Zn at the (11-23)[1-100] symmetric tilt grain boundary in hcp Ru, substituting on the most open Ru site, one solute atom per 0.83 nm²; r2SCAN meta-GGA (remark: this method missed its lab check); segregation energy from a substitutional site in bulk Ru (negative if bound) -0.92 eV